DFT results

With DFT (LDA), we obtain for a sheet of Hf3S5Te (remark: doubtful: the gap is so narrow that the bands may be crossed or inverted) a calculated Eg of 0.1 eV.